zinc blende Si₀.₅Ge₀.₅, Se on the Si site, an ordered alloy, charge +1, spin 1/2, about Td symmetry, nucleus: Ge with 4 Si at 2.40 Å, 7.69 Å from the atom with the most spin, mean of 12 alike; HSE06 (remark: the isotropic part lacks core polarization); principal ⁷³Ge hyperfine value (smallest in size): -1.44 MHz; principal ⁷³Ge hyperfine value (middle in size): -1.56 MHz; principal ⁷³Ge hyperfine value (largest in size): -1.80 MHz